First-principles data

Calculations on dissociative electron capture by La(NCO)3 in the gas phase giving La(NCO)2 + NCO⁻ with B2GP-PLYP-D3(BJ)//ωB97X-D3(BJ) (remark: not checked against measurements) yield a thermochemical threshold energy at 0 K of 1.72 eV. With CCSD(T)//ωB97X-D3(BJ), we obtain for the gas-phase dissociative electron attachment e⁻ + GeCl2(NHMe2) → GeCl(NHMe2)⁻ (as loosely held pieces) + Cl (remark: not checked against measurements) a thermochemical threshold energy at 0 K of 3.59 eV. Calculations on gas-phase e⁻ + WOCl4(C5H5N) → WOCl3(C5H5N) + Cl⁺ + 2 e⁻ (py: pyridine) with ωB97M-V//ωB97X-D3(BJ) (remark: not checked against measurements) yield a thermochemical threshold energy at 0 K of 15.27 eV. Calculations on the gas-phase ion-pair formation e⁻ + ZrF(NMe2) → ZrF⁻ + NMe2⁺ (rearranged) + e⁻ with r2SCAN-D4//ωB97X-D3(BJ) (remark: not checked against measurements; a ground state's spin is unsure) yield a thermochemical threshold energy at 0 K of 8.99 eV. Calculations on the gas-phase ion-pair formation e⁻ + Cu(hfac)2 → Cu(hfac)⁺ + hfac⁻ + e⁻ (hfac: hexafluoroacetylacetonato) with PBE0-D3(BJ)//ωB97X-D3(BJ) (remark: not checked against measurements) yield a thermochemical threshold energy at 0 K of 7.98 eV. Calculations on the gas-phase dissociative electron attachment e⁻ + PtCl2(cod) → PtCl(cod) + Cl⁻ (cod: 1,5-cyclooctadiene) with B2GP-PLYP-D3(BJ)//ωB97X-D3(BJ) (remark: not checked against measurements) yield a thermochemical threshold energy at 0 K of 0.20 eV. Calculations on the gas-phase dissociative ionization e⁻ + P(NEt2)2(OH) → P(NEt2)(OH)⁺ + NEt2 + 2 e⁻ with r2SCAN-D4//ωB97X-D3(BJ) (remark: not checked against measurements) yield a thermochemical threshold energy at 0 K of 8.53 eV. With CCSD(T)//ωB97X-D3(BJ), we obtain for the gas-phase dissociative electron attachment e⁻ + AlCl3(NMe3) → AlCl2(NMe3) + Cl⁻ (remark: not checked against measurements) a thermochemical threshold energy at 0 K of 1.89 eV.